DFT results

Zr2AuAg [P4mm] by RPA@r2SCAN -> formation enthalpy -0.3 eV/atom
Ta2NbSb [Ama2] by TM (remark: doubtful: it includes the strain energy of another functional's geometry) -> formation enthalpy -0.3 eV/atom
In5Ga2Sb7 [I-4m2] by HSE06 -> formation enthalpy -0.2 eV/atom
HfSb2 [I4/mcm] by vdW-DF-C09 -> formation enthalpy -0.5 eV/atom
Fe3Rh [Pm-3m] by rSCAN (remark: not the ground state) -> formation enthalpy 0.0 eV/atom
Ag2CuVTe4 [P-42m] by PET-MAD-S 1.6 (machine-learned potential) -> formation enthalpy -0.2 eV/atom
Ba2LaNbO6 [I4/m] by PBEsol -> formation enthalpy -3.1 eV/atom
SnGe6Si [R3m] by PBEsol -> formation enthalpy 0.0 eV/atom